Computed values

ZnTe in F-43m, Te-site Sn (Sn(Te)), charge state -2 by hybrid DFT (HSE06) → distance from Sn to Zn (the 4 nearest Zn) 2.52 Å, stretching force constant between Sn and Zn (the 4 nearest Zn) 7.0 eV/Å²